Calculations on an isolated pair of neutral Cr and Ag atoms (lowest electronic state found, head-on collision, by centre-of-mass energy) with scalar-relativistic ωB97M-V (remark: not checked against measurements) yield an internuclear separation at closest approach for E = 1000 eV of 0.603 angstrom and an internuclear separation at closest approach for E = 3000 eV of 0.4213 angstrom.